Computed values

Compound  System  Theory  Remark  Log10 of the equilibrium fractional coverage by the intact molecule, ignoring reactions (250 °C)
model SiOCH: methylated a-SiO$_{2}$, 2.8 Si-CH$_{3}$ nm⁻², 1.4 OH nm⁻²  bis(cyclopentadienyl)ruthenium adsorbed on a full inhibitor layer of butylphosphonic acid (bound by BuPO3H2 + OH* → PC4H10O3* + H2O; 0.7 per nm²), cell footprint 1.45 nm², gas pressure set to 10 Pa  transition-state theory on HSE06-D3(BJ)//r2SCAN+rVV10  not checked against measurements; one patch of a glass that a learned potential made; the slab may have a lower form; with estimated vibrations  -5.0